1. CaCsI₃ in Cmcm, no. 63: DFT-HSE06 electron effective mass 0.61 m0
2. LaNSSr in R3m, no. 160: MGGAC electron effective mass 0.57 m0
3. ZnCdSi2P3As in P1: DFT (LDA) (remark: doubtful) electron effective mass 0.49 m0
4. Mg₄Te₅Zn in R3m, no. 160: TASK electron effective mass 0.24 m0
5. Sr5Bi2O2 in P4/mmm: DFT-r2SCAN electron effective mass 0.22 m0
6. Ag₃I₄Li in I4̄2m, no. 121: DFT-r2SCAN electron effective mass 0.26 m0
7. Bi₂K₃Li₂Rb in Pm, no. 6: DFT-r2SCAN electron effective mass 0.14 m0
8. BaMgSe₂ in Cmcm, no. 63: DFT-r2SCAN electron effective mass 0.46 m0